With r2SCAN meta-GGA, we obtain for Zr2OsPtSb2 [P-4m2] a shear elastic modulus of 71 GPa and an elastic modulus of 185 GPa.

With r2SCAN meta-GGA, we obtain for OsO3 [Pm-3m] a shear elastic modulus of 130 GPa and an elastic modulus of 333 GPa.

Calculations on Li3PS4 [Pna21] with r2SCAN meta-GGA yield a shear elastic modulus of 13 GPa and an elastic modulus of 33 GPa. In experiments on Li3PS4 (amorphous), the Young's modulus is 17 GPa (75Li2S-25P2S5 glass, approximate, compression stress-strain curve).

Calculations on CsSiAsTe [P63mc] with r2SCAN meta-GGA yield a shear elastic modulus of 14 GPa and an elastic modulus of 35 GPa.

Calculations on Zn3In20SnO32 [P-43m] with r²SCAN+rVV10 yield a shear elastic modulus of 42 GPa and an elastic modulus of 116 GPa.

With r2SCAN meta-GGA, we obtain for Zr2CoGa8 [P4/mmm] a shear elastic modulus of 52 GPa and an elastic modulus of 136 GPa.

Calculations on Hf3V4O16 [P-1] with r²SCAN+U yield a shear elastic modulus of 53 GPa and an elastic modulus of 140 GPa.

With r2SCAN meta-GGA, we obtain for V6PdBe [Pm-3] a shear elastic modulus of 85 GPa and an elastic modulus of 216 GPa.